Formula & Space group & Theory & Remark & ΔE$_f$ [eV/atom] \\
\hline
K$_2$RbSc$_3$S$_6$ & Cm, No. 8 & WC & doubtful: it includes the strain energy of another functional's geometry & -1.90 \\